According to PET-OMAD-S (machine-learned potential), BaMg₂As₂ in Fddd, #70 has a bulk modulus of 44 GPa.
At the PBEsol+SOC level, PtCu in Pmma, #51 shows a N(E) within ~0.2 eV of EF of 0.889 states/eV per atom.
According to MS1, yttrium nickelate (YNiO₃) in R3̄c, #167 (at the lattice parameters of LaNiO₃) has a magnetic moment per atom of 0.20 μB per atom.
According to DFT-PBEsol, zinc metavanadate (ZnV₂O₆) in C2, #5 ([010], [001] shear strain component = +5.4%) has a strain energy per atom of 3.820 meV per atom and a stress in shear of 1.720 GPa.